DFT results

[r2SCAN meta-GGA] NbAl3 (space group I4/mmm), D0₂₂ structure, equibiaxial tension in (001), normal direction relaxed: distance between the Nb-Al neighbours that the load stretches most (at 10% biaxial strain) = 2.981 Å, distance between the Nb-Al neighbours that the load stretches most (at 12% biaxial strain) = 3.035 Å, distance between the Nb-Al neighbours that the load stretches most (at 14% biaxial strain) = 3.089 Å, distance between the Nb-Al neighbours that the load stretches most (at 16% biaxial strain) = 3.143 Å